Q: What does r2SCAN+rVV10 give for Ba₂BiSb (Amm2, No. 38)?
A: The magnitude of C_Q(Sb) is 618 MHz and the Sb NQR frequency ν_NQR (highest line) is 185 MHz.

Task: estimate the r2SCAN+rVV10 result for YInSn₂Br₈ (P2/m, No. 10).
Answer: b-axis hole effective mass 0.42 m0, hole effective mass m_h* at 6° to the [101] axis 1.1 m0 and hole effective mass m_h* at 9° to the [101̄] axis 3.1 m0

Task: estimate the DFT-HSE06 result for C₂₄H₃₄O₆ (C2, No. 5).
Answer: calculated energy gap 4.82 eV

Q: What does DFT-r2SCAN give for PrCu2Sn2 (P4/nmm)?
A: The unscreened Drude plasma energy is 4.60 eV, the smallest principal value of unscreened ħω_p is 3.74 eV, the ħω of the lowest plasmon is 13.29 eV, the solar energy absorption of an opaque layer is 41 %, the T_vis of a 10 nm film is 21 % and the width of the energy range where the principal components of Re ε differ in sign is 0.00 eV.

Q: What does r2SCAN+rVV10 give for Cs₃Ba₂NpS₆ (C2/m, No. 12)?
A: The hole effective mass along a is 3.5 m0.

Task: estimate the r2SCAN+rVV10 result for La₂NiAs (Cmcm, No. 63).
Answer: (ρλ)_max (worst transport axis) 173 ×10⁻¹⁶ Ω m²

Task: estimate the DFT-r2SCAN result for Ce₃Pt₃InSn₂ (Amm2, No. 38).
Answer: total magnetic moment per atom 0.00 μB/atom

Q: What does DFT-r2SCAN give for Sr₂LaPd (Cmcm, No. 63)?
A: The ΔE_f is -0.34 eV atom⁻¹.

Q: What does r2SCAN+rVV10 give for CaLa₂As₂ (P4/mbm, No. 127)?
A: The CIELAB lightness L* is 64, the CIE 1976 a* coordinate is 0.00, the CIELAB yellow-blue coordinate b* is -3 and the C* (CIELAB color) is 3.

Task: estimate the DFT-r2SCAN result for Sc₂Ir (Pnma, No. 62).
Answer: 3d-projected local density of states at the Fermi level per eV per scandium atom 1.34 and 5d-projected local density of states at the Fermi level per eV per iridium atom 0.22

Task: estimate the DFT-r2SCAN result for Cr5FeRh6 (Immm).
Answer: first-neighbor distance r(Fe–Rh) 2.62 Å and first-neighbor distance r(Cr–Rh) 2.63 Å

Q: What does DFT-r2SCAN give for InAlF4 (P4/mmm)?
A: The mean In Bader volume is 26.4 Å3, the mean Al Bader volume is 3.0 Å3 and the mean F Bader volume is 13.6 Å3.

Q: What does DFT-r2SCAN give for Ta₃As (C2/c, No. 15)?
A: The 5d-projected local density of states at the Fermi level per eV per tantalum atom is 0.61, the 4s-projected local density of states at the Fermi level per eV per arsenic atom is 0.007 and the 4p-projected local density of states at the Fermi level per eV per arsenic atom is 0.062.

Q: What does DFT-r2SCAN give for Ti12AuIn3 (P4/mmm)?
A: The first-neighbor distance r(Ti–Au) is 2.87 Å, the closest Ti–Ti contact distance is 2.87 Å and the first-neighbor distance r(Ti–In) is 2.97 Å.

Q: What does DFT-r2SCAN give for beta-silver metavanadate (C2/m, No. 12)?
A: The average electron effective mass is 2.90 m0.

Q: What does DFT-HSE06 give for Sr₂FeSnO₆ (Fm3̄m, No. 225)?
A: The calculated energy gap is 0.00 eV.

Q: What does DFT-r2SCAN give for TiIrCuGa (F4̄3m, No. 216)?
A: The abs. cross section per particle volume (small sphere in water, 400–700 nm) is 11 μm²/μm³ and the abs. cross section per particle volume (small sphere in water, 700–1350 nm) is 3.8 μm²/μm³.

Q: What does r2SCAN+U give for CaYNiO₄ (I4mm, No. 107)?
A: The ε′(633 nm) is 2.6 and the imaginary dielectric function ε_2(633 nm) is 1.6.

Q: What does DFT-r2SCAN give for Mg₃PN (Pnma, No. 62)?
A: The energy separation ΔE to the next valence band is 0.01 eV.

Task: estimate the DFT-r2SCAN result for Ta₄ZnC₂As (P6̄m2, No. 187).
Answer: 4s orbital population per As atom (occupied states) 1.5, normalized first moment of the occupied As 4s projected density of states about E_F -12.51 eV, 4p orbital population per As atom (occupied states) 3.6 and normalized first moment of the occupied As 4p projected density of states about E_F -4.61 eV

Task: estimate the DFT-r2SCAN result for LaAgAl (Imm2, No. 44).
Answer: intensity reflection coefficient at 450 nm 55 %, intensity reflection coefficient at 550 nm 56 %, intensity reflection coefficient at 633 nm 58 % and intensity reflection coefficient at 650 nm 58 %

Q: What does DFT-r2SCAN give for ScZrZn (Cmcm)?
A: The total magnetic moment per atom is 0.00 μB/atom.

Task: estimate the DFT-r2SCAN result for Heusler Ni₂CuSb.
Answer: 3d orbital population per Ni atom (occupied states) 9.0, normalized first moment of the occupied Ni 3d projected density of states about E_F -1.99 eV, 3d orbital population per Cu atom (occupied states) 9.8, normalized first moment of the occupied Cu 3d projected density of states about E_F -3.14 eV, 5s orbital population per Sb atom (occupied states) 1.6 and normalized first moment of the occupied Sb 5s projected density of states about E_F -11.13 eV

Q: What does r2SCAN+rVV10 give for C₁₂H₉NO₃S₂ (P1̄, No. 2)?
A: The density-of-states mass of conduction electrons is 4.8 m0, the N_C (300 K) is 2.6e+20 per cm³, the E_CB2 − E_CB1 is 0.33 eV, the hole effective mass is 24 m0, the m_dh* is 13 m0 and the effective density of states in the valence band at 300 K is 1.2e+21 per cm³.